We ran RPBE//rev-vdW-DF2 on HCO adsorbed on Rh(111) with a precoverage of 6.0 CO nm⁻² (1.01 nm² cell) (remark: the same calculation in rev-vdW-DF2 missed its lab check on clean surfaces) and found that its formation energy E_f with respect to gaseous CH4, H2O and H2 is 2.01 eV.
We ran HISS on interstitial oxygen in low-density amorphous InGaZnO4 (4.75 g/cm³) (at a site where it rests at charge 0 as a peroxide ion, with O bonded to In at 2.17 Å, In at 2.25 Å, and O bonded to Zn at 2.09 Å, In at 2.16 Å, Fermi level at the conduction band minimum, against ½O2) (remark: a learned potential made the glass; not checked against measurements, and a related check on crystals missed; one site in one model) and found that its charged-state formation energy (q = 0) is 0.39 eV.
When SiCl(CH3)2 adsorbed on Ru(0001) is calculated with RPBE//rev-vdW-DF2 (remark: the same calculation in rev-vdW-DF2 missed its lab check), the reaction energy of formation from gaseous CH4, SiH4, HCl and H2 is -0.71 eV.
When CH2CHCO adsorbed on the Co (0001) facet is calculated with optB88-vdW//rev-vdW-DF2 (remark: the same calculation in rev-vdW-DF2 missed its lab check), the formation energy E_f with respect to gaseous CH4, H2O and H2 is 3.14 eV.